formula & symmetry & functional & average DOS within approximately ±0.4 eV of the Fermi level [states/eV per atom] & E_mix (ref. TiGe2 and MoGe2, both Pnma) [meV/atom] \\
\hline
TiMoGe4 & No. 31 & DFT (PBEsol) & 0.563 & 53.80 \\